## spinel trizirconium tetranitride, for T = 600 K
r²SCAN results
phonon frequency below which 50% of the heat is carried: 57 cm-1
phonon frequency below which 90% of the heat is carried: 223 cm-1

## trigonal Er2O2(CN2) (space group P-3m1), for T = 600 K
r²SCAN results
phonon frequency below which 50% of the heat is carried: 78 cm-1
phonon frequency below which 90% of the heat is carried: 176 cm-1

## orthorhombic Cs2CoO3 (space group Cmce), for T = 300 K
r2SCAN+U results
phonon frequency below which 50% of the heat is carried: 29 cm-1
phonon frequency below which 90% of the heat is carried: 245 cm-1

## HoPO4 (space group I41/amd), at 300 K
r²SCAN results
phonon frequency below which 50% of the heat is carried: 72 cm-1
phonon frequency below which 90% of the heat is carried: 159 cm-1